YSc₄InN₆ [P3m1, #156], point defect Zr_Sc (site 3 of 4), 1 in 12 by PBEsol => substitution energy -0.39 eV
WTiSiC₃ [P3m1, #156], point defect N_C (next to 1 Ti and 3 W), 1 in 12 by PET-OMAD-S (machine-learned potential) => substitution energy -1.71 eV
SiO2 [P21/c], Ge substituting for Si (site 3 of 4), 1 in 16 by r²SCAN0 => calculated widest gap in the density of states around EF 8.505 eV, calculated energy gap between occupied and unoccupied states 8.505 eV; vs observed: undoped SiO2 (quartz, P3121): band gap = 9.0 eV (approximate)
UV₂O₆ [P3̄1m, #162] by HSE03 => largest atomic spin magnetic moment 1.159 μ_B
Ru₃NiAl₄ [Pmmm, #47], point defect Co_Ni, 25% Co by r2SCAN => a 2.999 angstrom, lattice parameter b 4.144 angstrom, c 8.303 angstrom, ⟨dNN⟩ (dopant site, 14-fold coordination) 2.702 angstrom, change in cell volume per atom -0.131 %
gamma-Ag₉In₄, point defect V_Ag× (site 5 of 6), 52-atom cell, Ag-rich by PET-OMat-S (machine-learned potential) => E_form 0.40 eV
Ge₂SnSiO₈ [Imm2, #44] by LDA => orientationally averaged effective hole mass (harmonic average) 1.319 m0
Sr₃As₂ (0001) surface [P3̄m1, #164], 20.2 Å film by PBEsol => electron affinity (EA) 2.08 eV
double perovskite Sr₂CoNbO₆ [Fm3̄m, #225], point defect Hf_Nb, 1 in 4 by r²SCAN+rVV10 (remark: doubtful: the cells may be in different spin or electronic states, so their differences needn't come from the stated change) => total magnetization of the cell 17 μ_B, largest atomic spin magnetic moment 3.195 μ_B
Y₄BiP₃S₄ [I4̄2m, #121] by PET-OMat-S (machine-learned potential) => volume 21.0 Å3/atom
NiAs-type IrSn [P63/mmc], Co substituting for Sn, 16.7% Co by PBEsol+DMFT => largest persistent d-electron local moment in the paramagnet 1.817 μ_B, largest instantaneous d-electron local moment 2.034 μ_B
PdTe2 [Pnma], neutral Te vacancy (site 2 of 2), 24-atom cell by HSE06 => DOS within ~0.4 eV of EF 0.391 states/eV per atom
LaMn2BSi2 [P4/mmm], N substituting for B, 1 in 4 by LDA (remark: doubtful: the result may owe much to the strain of another method's geometry) => total magnetization of the cell 18.68 μ_B, largest atomic spin magnetic moment 2.845 μ_B
MgCdO2 [Pmmn], (010) surface, 4.5 Å film by PBEsol => calculated smallest direct gap 1.580 eV
wurtzite InAs, point defect Ru_In, 12.5% Ru by HSE06 => calculated energy gap between occupied and unoccupied states 0.000 eV
Sc₂In₂GaN₅ (010) surface [Immm, #71], 4.6 Å film by BEEF-vdW => ionization potential (IP) 4.44 eV